Calculated properties

Task: estimate the result of a mean-field microkinetic model on r2SCAN+rVV10//rev-vdW-DF2 (worse than guessing on published processes) for thermal ALD of Ni2Al3 on Al-terminated Ni2Al3(10-11) from Ni(Me-amd)2, then AlI3, then H2 (doses: 10 Pa for 2 s then 100 Pa for 10 s then 100 Pa for 10 s, with 5 s purges, Me-amd: N,N'-dimethylacetamidinate) (remark: this model missed its lab check; growth from the precursor alone may be false; the precursor already loosens a ligand as it lands; the model has no sink for the precursor's carbon, so any that stays limits growth; saturation is unsure, as dense layers rebuild the surface; self-limited growth, off the film's composition, with solid C favoured; not yet steady).
Answer: net GPC (Al, 300 °C) 0.00 atoms/nm² and net GPC (Ni, 300 °C) 0.32 atoms/nm²

Q: What does a mean-field microkinetic model on rev-vdW-DF2 (worse than guessing on published processes) give for thermal ALD of ZrAl3 on Al-terminated D023-ZrAl3(110) from Zr(N(CH3)2)4, then Al(C2H5)3 (doses: 10 Pa for 2 s then 100 Pa for 10 s, with 5 s purges) (remark: this model missed its lab check; growth from the precursor alone may be false; the model has no sink for the precursor's carbon, so any that stays limits growth; saturation is unsure, as dense layers rebuild the surface; unlimited, CVD-like growth from an endless supply of gas, with solid AlN favoured; the co-reactant alone keeps depositing its own metal; the precursor alone deposits more if its residues can form a compound)?
A: The net GPC (Al, 300 °C) is 5.3 atoms/nm² and the net GPC (Zr, 300 °C) is 1.3 atoms/nm².